demicheleite-(Cl) (bismuth sulfide chloride) (Pnma), gap: HSE06, wavelength: 900, thickness: 500 by PBE with spin-orbit coupling, by independent particles and with the shift to HSE06's gap, at 900 nm -> SOC-included sub-direct-gap refractive index at 900 nm 3.04, optical birefringence at λ = 900 nm (spin-orbit interaction included, provided ħω is below the direct bandgap) 0.297